| Crystal | Space group | Case | Theory | Remark | Result |
|---|---|---|---|---|---|
| NpI3 | P63/m | - | r²SCAN | not the ground state; doubtful | hole mass (harmonic mean over directions) 4.627 m_e; shear modulus (Hill average) 10.04 GPa; Young's modulus (Hill average) 25.72 GPa; elastic constant C11 25.19 GPa; elastic constant C12 11.23 GPa; elastic constant C13 24.69 GPa |
| C5FeO5 | C2/c | (001)-plane biaxial strain: -1% | HSE06+D3 | doubtful | hole mass (harmonic mean over directions) 6.517 m_e |
| GeZr3SnO10 | R3m | - | GGA-PBEsol | - | hole mass (harmonic mean over directions) 2.136 m_e |
| WInO4 | P-3m1 | - | r²SCAN | doubtful | hole mass (harmonic mean over directions) 3.145 m_e |
| Ca4Ti3O10 | I4/mmm | at 5 gigapascals | r²SCAN | - | hole mass (harmonic mean over directions) 1.271 m_e |
| C4H12CdI2N4Se4 | Fdd2 | - | LDA | - | hole mass (harmonic mean over directions) 2.226 m_e |
| Be2STe | I-42d | - | r²SCAN | - | hole mass (harmonic mean over directions) 0.552 m_e; shear modulus (Hill average) 54.36 GPa; Young's modulus (Hill average) 131.3 GPa; elastic constant C11 127.5 GPa; elastic constant C12 47.61 GPa |
| Ca2Cu2ZnO2S2 | I4/mmm | (100)-plane biaxial strain: -1.5% | r²SCAN | - | hole mass (harmonic mean over directions) 0.704 m_e; energy relative to the unstrained cell 3.750 meV/atom; mean in-plane stress, positive in tension -2.652 GPa |
| NO2 | P-1 | - | AK13 | doubtful | hole mass (harmonic mean over directions) 3.015 m_e |
| C3H7NO2Se | P212121 | constrained to the C3H7NO2S lattice | r²SCAN+D3(BJ) | doubtful | hole mass (harmonic mean over directions) 6.911 m_e |
| AlGaTeSSe | Pc | sheared by +1.12% between the [100] and [010] axes | r²SCAN | - | hole mass (harmonic mean over directions) 0.587 m_e; energy relative to the unstrained cell 0.288 meV/atom; shear stress 0.290 GPa |
| zirconium titanate | I41md | at 3 gigapascals | LDA+U | - | hole mass (harmonic mean over directions) 2.004 m_e |
| Ga2SiSe | I-42d | - | LDA | - | hole mass (harmonic mean over directions) 0.145 m_e |
| C2H7N3O2 | P-1 | at 2 GPa | LDA | - | hole mass (harmonic mean over directions) 2.859 m_e |
| YCr2AlO6 | R3 | - | r²SCAN | doubtful | hole mass (harmonic mean over directions) 5.445 m_e |
| NaCu2VS4 | P-42m | [110] axis strained uniaxially by +1.2% | GLLB-SC | doubtful | hole mass (harmonic mean over directions) 0.832 m_e |